Calculations on AlMe2Cl adsorbed on hydroxylated monoclinic HfO2(-111), with 2.3 terminal OH and 2.3 bridging OH per nm² (adsorbed as the whole molecule, 0.76 per square nanometre) with r²SCAN+rVV10 yield a shortest bond from adsorbate Cl to surface Hf of 2.68 Å, a shortest bond from adsorbate Al to surface O of 1.82 Å, a largest Al-Cl bond length change, adsorbed minus free molecule of 0.163 Å and a largest Al-C bond length change, adsorbed minus free molecule of 0.040 Å.